First-principles data

Formula & Symmetry & Functional & Result \\
\hline
Eu2B5O9(OH)·H2O & P1, No. 1 & r2SCAN meta-GGA & magnetic moment 0.67 μB per atom \\
BaHfCuAs3 & Cmcm, No. 63 & r2SCAN meta-GGA & unscreened plasma energy of free electrons 2.03 eV; least unscreened plasma energy over polarisations 0.84 eV; lowest plasmon 13.15 eV; sunlight absorbed by an opaque piece 59 %; daylight through a 10 nm film 43 %; width of hyperbolic range 0.03 eV \\